Simulation summary

compound, symmetry, case, theory, remark, result
Ni₂AuSi, #123, on the lattice of Ni2AuGa, OFR2, doubtful, net magnetic moment 0.00 μB/atom
Al₇As₂Sb₅, #160, -, DFT-LDA, -, hole mass (harmonic mean over directions) 0.184 m_e
RbCdF₂Cl, #99, -, DD-RSH-CAM, -, calculated band gap 7.76 eV
LiYSSe, R3m, -, DFT (PBEsol), -, hole mass (harmonic mean over directions) 0.756 m_e; shear modulus (Hill average) 29.46 GPa; Young's modulus (Hill average) 73.53 GPa; elastic constant C11 107.9 GPa; elastic constant C12 30.86 GPa
CsLiTeO₄, #216, -, r2SCAN meta-GGA, -, formation energy -1.54 eV/atom
RuPt₂Zn, #123, -, PET-MAD-S 1.6 (machine-learned potential), -, bulk modulus 212 GPa
Ba2Sr2CaO5, Cm, -, DFT (PBEsol), doubtful, mean electron effective mass 0.53 m_e
Cd₄SSe₂Te, #160, -, HSE06 hybrid DFT, -, density of states within about 0.2 eV of the Fermi level 0.103 states/eV per atom
CaFe₂O₃, #71, -, HSE06 hybrid DFT, doubtful, calculated band gap 1.63 eV
AlN, P42/mnm, +2% biaxial strain in the (110) plane, r2SCAN meta-GGA, -, strain normal to the (110) plane -1.118 %
Sr2Al2Si2PN5, P1, -, vdW-DF3-opt1, doubtful: it includes the strain energy of another functional's geometry, formation energy -1.26 eV/atom
Sr5Se2S2Te, Cm, -, DFT (PBEsol), -, mean electronic relative permittivity 5.375; long-wavelength refractive index (mean over directions) 2.318
Cd₂Mg₄S₅Se, #160, -, vdW-DF3-opt1, -, hole mass (harmonic mean over directions) 0.592 m_e
CsKNa₂Te₂, #164, -, HSE06 hybrid DFT, -, calculated band gap 2.81 eV
BeHgGeTe4, I-4, -, HSE06 hybrid DFT, -, volume 30.4 Å³/atom
TiSiC₂, #160, -, WC, -, lowest optical phonon at the zone centre (negative if imaginary) 166.3 cm⁻¹